Simulation summary

SCAN predicts that 6R-CaSi₂ has a density of states within about 0.4 eV of the Fermi energy of 0.146 states/eV per atom.
HSE06@PBE gives the (11-20) surface of CaZn2As2 (space group P-3m1) (8.4 Å film) an electron affinity (EA) of 3.02 eV.
optB88-vdW predicts that a phosphorus atom occupying a sulfur lattice site (P_{S}) in trigonal WSSe (space group No. 164) (1 in 8) (remark: doubtful: it includes the strain energy of another functional's geometry) has a substitutional energy of 1.76 eV.
HSEsol predicts that a sheet of trigonal TiAsI (space group No. 156) (2 layers) has a calculated lowest direct band-gap energy E_dir of 0.751 eV.
r2SCAN+rVV10 predicts that 2H-WSe₂ has a calculated width of the largest electronic gap close to EF of 0.968 eV and a calculated gap between the highest occupied and lowest unoccupied levels of 0.968 eV. In experiments on it, the band gap is 1.22 eV (indirect).
rev-vdW-DF2 gives a niobium atom occupying a tungsten lattice site (Nb_{W}) in tetragonal WMoO₆ (space group No. 99) (1 in 4) (remark: doubtful: it includes the strain energy of another functional's geometry) a substitutional energy of 0.25 eV.
DFT-LDA predicts that trigonal InGaBAs₃ (space group No. 156) has a density of states within about 0.4 eV of the Fermi energy of 0.075 states/eV per atom.
HSE predicts that a carbon atom occupying a nitrogen lattice site (C_{N}) (next to 3 Al and 3 Y) in rhombohedral YScAl₂N₄ (space group No. 166) (1 in 16) has a calculated width of the largest electronic gap close to EF of 1.284 eV and a calculated gap between the highest occupied and lowest unoccupied levels of 0.000 eV.
EAM (force field) predicts that the (010) surface of Mo3Al (space group Immm) (6.6 Å film) has a surface energy of 1.69 J/m².
GGA-PBEsol gives the L10 NiFe(110) surface (8.7 Å film) a work function of 4.71 eV.
GGA-PBE predicts that the monoclinic TlAlPAs(010) surface (space group No. 6) (14.6 Å film) has a surface energy of 0.40 J/m².
PBE+D3(BJ) predicts that orthorhombic InGaPAs (space group No. 24) has a calculated band-gap energy of 0.33 eV.